Computed values

compound  symmetry  method  remark  density of states within about 0.4 eV of the Fermi energy [states/eV per atom]
Pd<sub>3</sub>Au<sub>3</sub>Ag  P6<sub>3</sub>/m  TASK  doubtful: the average over energy may be far from the value at the Fermi level itself, and can even change the other way  0.588